Q: What does LAK on r2SCAN geometries give for an O atom (bonded to 2 In and 3 Zn; 3.86 Å from the defect) at interstitial H (charge +1; as a hydroxyl; nearest metals Zn at 2.5 Å, In at 2.6 Å, Zn at 2.6 Å, Zn at 2.6 Å and Zn at 2.6 Å) in amorphous In-Zn-O with In:Zn = 1:3 (remark: such values missed their lab check; a learned potential made the glass)?
A: The quadrupole coupling C_Q of ¹⁷O is -1.75 MHz.

Q: What does DFT (r2SCAN) give for an O atom (bonded to 4 Zn; 2.59 Å from the defect) at interstitial H (charge -1; as H on metal; nearest metals Zn at 1.7 Å, Zn at 1.9 Å, Zn at 2.3 Å, Zn at 2.6 Å and Zn at 3.1 Å) in amorphous In-Zn-O with In:Zn = 1:5 (remark: such values missed their lab check; a learned potential made the glass; usually not the lowest form at this charge)?
A: The quadrupole coupling C_Q of ¹⁷O is -1.30 MHz and the field-gradient asymmetry η is 0.67.